Crystal  System  Functional  Remark  Result
N vacancy near the SiO2/Al0.25Ga0.75N interface, polar faces of Al0.25Ga0.75N  5.9 Å deep in Al0.25Ga0.75N from interface 2, the N-polar (000-1) face of Al0.25Ga0.75N in contact with SiO2, coordinated by 2 Al and 2 Ga  TASK  one site in one model; the same calculation in HSE06 missed its lab check  thermodynamic charge transition level ε(+1/0) referenced to the Al0.25Ga0.75N valence band maximum 2.83 eV; thermodynamic charge transition level ε(0/-1) referenced to the Al0.25Ga0.75N valence band maximum 3.11 eV
O substituted for the threefold N of a dangling bond backed by two Si and one Ga, near the interface of Si3N4 with the polar faces of Al0.25Ga0.75N  a-Si3N4, 1.4 Å from interface 1 on metal-polar Al0.25Ga0.75N(0001)  HISS  one site in one model; a metastable level in HSE06; the defect moves or rebonds away from this site; the carrier is trapped on other atoms nearby; the same calculation in HSE06 missed its lab check  thermodynamic charge transition level ε(+1/0) referenced to the Al0.25Ga0.75N valence band maximum 1.41 eV